First-principles data

Formula, System, Functional, Remark, Transition level above valence band of 4H-SiC (0/-1) [eV]
interstitially incorporated O close to where the SiO₂ film meets the 4H-SiC(1-100) substrate, "interface 2, site 5.5 Å inside 4H-SiC, bonding (1C, 1Si) at 0 and 4Si at -2", r2SCAN, one site in one model; one charge is only metastable; the same calculation in HSE06 missed its lab check, 2.97